GGA-PBE run on KZrS2 (R-3m, #166) finished: volumetric mass density = 3.56 g/cm^3, formation energy with respect to competing phases = 12 meV atom⁻¹, E_coh per atom = 4.83 eV per atom, N(E_F) = 0.42 per eV per atom
r²SCAN run on LiTiIr2 (P4/mmm, #123) finished: volumetric mass density = 13.52 g/cm^3, E_coh per atom = 5.70 eV per atom, N(E_F) = 0.384 per eV per atom
r2SCAN+rVV10 run on LiSbTe2 (R-3m, #166) finished: volumetric mass density = 5.65 g/cm^3, formation energy with respect to competing phases = 19 meV atom⁻¹, E_coh per atom = 2.84 eV per atom
r2SCAN+rVV10 run on InHfS4Cl (Pmmn, #59) finished: volumetric mass density = 4.73 g/cm^3, formation energy with respect to competing phases = 23 meV atom⁻¹, E_coh per atom = 4.52 eV per atom
r2SCAN+rVV10 run on CsPdH4 (P4/mmm, #123) finished: volumetric mass density = 5.26 g/cm^3, formation energy with respect to competing phases = 71 meV atom⁻¹, E_coh per atom = 2.60 eV per atom, N(E_F) = 0.07 per eV per atom
r2SCAN+rVV10 run on RbTlBaCr2O8 (R3m, #160) finished: volumetric mass density = 5.26 g/cm^3, E_coh per atom = 4.98 eV per atom
r²SCAN run on YbAu2 (I4/mmm, #139) finished: volumetric mass density = 15.07 g/cm^3, formation energy with respect to competing phases = -38 meV atom⁻¹, E_coh per atom = 3.78 eV per atom, N(E_F) = 1.49 per eV per atom
r²SCAN run on ReGa3 (P42/mnm, #136) finished: volumetric mass density = 8.92 g/cm^3, E_coh per atom = 4.11 eV per atom, N(E_F) = 0.526 per eV per atom
r2SCAN+rVV10 run on Nb3SbTe3 (P63/m, #176) finished: volumetric mass density = 7.25 g/cm^3, E_coh per atom = 4.88 eV per atom, N(E_F) = 0.322 per eV per atom
GGA-PBEsol run on Ti2TcPt (Fm-3m) finished: volumetric mass density = 10.95 g/cm^3, N(E_F) = 0.82 per eV per atom
GGA-PBEsol run on Li3Au4Sn (Im-3m) finished: volumetric mass density = 11.96 g/cm^3, N(E_F) = 0.25 per eV per atom
r²SCAN run on Ba2Mg17 (R-3m) finished: volumetric mass density = 2.26 g/cm^3, formation energy with respect to competing phases = -7 meV atom⁻¹, E_coh per atom = 1.81 eV per atom, N(E_F) = 0.51 per eV per atom
r²SCAN run on YRh3C (Pm-3m, #221) finished: volumetric mass density = 9.49 g/cm^3, formation energy with respect to competing phases = 13 meV atom⁻¹, N(E_F) = 0.09 per eV per atom
r2SCAN+rVV10 run on Li4BeN2 (R-3m) finished: volumetric mass density = 1.67 g/cm^3, formation energy with respect to competing phases = -15 meV atom⁻¹, E_coh per atom = 3.57 eV per atom
r²SCAN run on N-Nb2O5 finished: volumetric mass density = 4.46 g/cm^3, formation energy with respect to competing phases = -71 meV atom⁻¹, E_coh per atom = 6.75 eV per atom; vs lab value: Nb2O5 (phase not stated): density = 4.6 g/cm³ (given as specific gravity), cohesive energy = 6.85 eV per atom (atomization enthalpy at 298 K, from measured heats, thermochemical cycle)
r²SCAN run on SrCuSb (P-6m2, #187) finished: volumetric mass density = 5.73 g/cm^3, formation energy with respect to competing phases = 35 meV atom⁻¹, E_coh per atom = 3.55 eV per atom, N(E_F) = 0.20 per eV per atom